DFT results

YNi₂SiP (space group No. 107) by WC → density of states within about 0.2 eV of the Fermi energy 0.424 states/eV per atom
Y₃MnAl₃Ge₂ (yttrium manganese aluminum germanide) (space group No. 189), (10-10) slab, 11.9 Å thick film by r2SCAN (remark: not the ground state) → mean nearest-neighbor separation 2.742 Å, separation of the film's two opposite outermost atomic planes 10.87 Å, shortest interatomic distance 2.638 Å